Computed values

Formula & Symmetry & Case & Theory & Remark & Result \\
\hline
Hg3SSe2 & Cmc21 & (100) surface, 12.8 Å film & DFT-r2SCAN & - & surface energy per unit area 0.16 J m⁻² \\
Ba4Sc3O10 & I4/mmm & - & r2SCAN+D3(BJ)+SOC & - & N(E) within ~0.4 eV of EF 0.968 states/eV per atom \\
Hf₅ScAu₈ & Amm2 & - & DFT-HSE06 & - & calculated band gap 0.00 eV \\
Sc₂Ir₃Zn & P3̄m1 & (101̄0) slab, 11.5 Å film & DFT-HSE06 & - & N(E) within ~0.2 eV of EF 0.363 states/eV per atom \\
KLa₂TaO₆ & C2/m & Cl incorporated on the O sublattice (site 1 of 4), 1 in 24 & DFT-HSE06 & - & energy of substitution 4.18 eV \\
Rh2ZnIn2 & P4/mbm & (100) surface, 9.8 Å film & vdW-DF2 & doubtful: it includes the strain energy of another functional's geometry & surface energy per unit area 1.13 J m⁻² \\
Ru5Rh & Cm & (010) surface, 8.1 Å film & vdW-DF2 & - & E_vac − EF 4.42 eV \\
RbMgCl3 & Pm-3m & neutral Cl vacancy, 40-atom cell, from the pure elements & DFT-HSE06 & - & formation energy 4.53 eV \\
La₂RuZn₃ & R3̄m & - & DFT-PBEsol & - & N(E) within ~0.4 eV of EF 0.770 states/eV per atom \\
Mg₁₄MnGa & P6̄m2 & neutral Ga-on-Mg antisite (next to 1 Ga, 10 Mg and 1 Mn), 48-atom cell & DFT-r2SCAN & - & mean outward relaxation of the nearest neighbours around the defect -0.045 Å; largest displacement magnitude among host-lattice atoms 0.132 Å \\
Ru₅Pt & P6̄m2 & (112̄0) slab, 5.4 Å film & DFT-r2SCAN & - & N(E) within ~0.2 eV of EF 1.342 states/eV per atom \\
ScCoGe & P-62m & - & DFT (LDA) & doubtful: it includes the strain energy of another functional's geometry & enthalpy of formation -0.74 eV per atom \\